[DFT (PBEsol)] In4GaAsSb4 [Imm2], at 3 GPa: theoretical band gap = 0.00 eV